DFT results

At the optB88-vdW//r2SCAN+rVV10 level, HfCl4 adsorbed on a full inhibitor layer of CF3C2H4SH (bound by CF3C2H4SH → C3H4SF3* + ½ H2; 6.1 per nm²), less one molecule per cell, on clean (111) facet of Cu (1.48 nm² cell) (remark: not checked against measurements; the reference layer relaxed to a lower form) shows a molecular adsorption energy (negative if bound) of -0.57 eV.

At the transition-state theory on optB88-vdW//r2SCAN+rVV10 level, the reaction WF6 → WF5* + F* at a full inhibitor layer of acetylacetone (enol) (bound by Hacac → C5H7O2* + ½ H2; 2.7 per nm²) on clean (110) facet of W (1.48 nm² cell, gas at 10 Pa) (remark: not checked against measurements; the adsorbed precursor is ionized, so this holds only at about one per cell; the inhibitors move aside, over an unknown barrier; the product can fall back, so it assumes a further step that takes 1 s; the top may be a constrained point on the way into the layer; with estimated vibrations) shows a log10 of the net rate per site in s⁻¹, ignoring competing reactions (250 °C) of -19.9, a log10 of the net rate per site in s⁻¹, ignoring competing reactions (400 °C) of -18.3 and a log10 of the net rate per site in s⁻¹, ignoring competing reactions (550 °C) of -17.3.

At the transition-state theory on rev-vdW-DF2//r2SCAN+rVV10 level, the reaction [C2H5S]* + Hf(NMe2)4 → NMe2* + [C2H5S]Hf(NMe2)3 (Hf(NMe2)4 = tetrakis(dimethylamido)hafnium) at a full inhibitor layer of diethyl disulfide (bound by Et2S2 → 2 C2H5S*; 2.5 per nm²) on clean (0001) facet of Ru (1.57 nm² cell, gas at 10 Pa) (remark: not checked against measurements; from a constrained structure, not a true saddle; with estimated vibrations) shows a log10 of the rate constant of the reaction from the adsorbed state in s⁻¹ (250 °C) of -9.5.

According to r2SCAN+rVV10, the reaction HfCl4 → HfCl3* + Cl* at a full inhibitor layer of imidazole (bound by imidazole + OH* → C3H3N2* + H2O; 3.3 per nm²) on amorphous HfO2 with 6.7×10¹⁴ OH/cm² (1.19 nm² cell) (remark: not checked against measurements; from a constrained structure, not a true saddle; one patch of a glass that a learned potential made) has a transition-state energy (relative to the separated reactants) of -1.47 eV, an activation barrier (from the adsorbed state) of 0.66 eV and a shift of the transition-state energy by the inhibitor (inhibited less uninhibited surface, each at its best site) of 0.80 eV.

At the r2SCAN+rVV10 level, the reaction Ru(EtCp)2 → C14H17Ru* + H* (by C-H scission, on the surface's metal atoms; Ru(EtCp)2 = bis(ethylcyclopentadienyl)ruthenium) at a full inhibitor layer of 1-octanethiol (bound by OctSH → C8H17S* + ½ H2; 5.6 per nm²) on pristine TiN(100) (1.78 nm² cell) (remark: not checked against measurements; from a constrained structure, not a true saddle; its electronic state is in doubt) shows an activation barrier (from the adsorbed state) of 7.07 eV.

At the transition-state theory on r2SCAN+rVV10 level, the reaction O-H* + MoCl5 → O-MoCl4* + HCl at a full inhibitor layer of benzoic acid (bound by PhCOOH + OH* → C7H5O2* + H2O; 3.4 per nm²), less one molecule per cell, on amorphous SiO2 with 4.1 OH per nm² (1.45 nm² cell, gas at 10 Pa) (remark: not checked against measurements; one patch of a glass that a learned potential made; the slab has a lower form; with estimated vibrations) shows a log10 of the net rate per site in s⁻¹, ignoring competing reactions (250 °C) of -4.7, a log10 of the net rate per site in s⁻¹, ignoring competing reactions (400 °C) of -4.0 and a log10 of the net rate per site in s⁻¹, ignoring competing reactions (550 °C) of -3.5.